Computed values

Task: estimate the r2SCAN result for antiperovskite PdCo3N.
Answer: formation energy -0.02 eV atom⁻¹

Q: What does r2SCAN give for B1 CsH?
A: The optical dielectric constant calculated with r2SCAN is 2.87.

Task: estimate the r2SCAN+rVV10 result for Ir2PtK2Te6 (R-3, no. 148) (without spin polarization).
Answer: calculated density 7.15 g cm⁻³ and atomisation energy per atom 4.05 eV atom⁻¹

Task: estimate the r2SCAN+D4 result for alpha-BiI (C2/m) (gap: HSE06, wavelength: 589, thickness: 500).
Answer: theoretical Kane energy parameter of the lowest vertical band-to-band transition 0.00 eV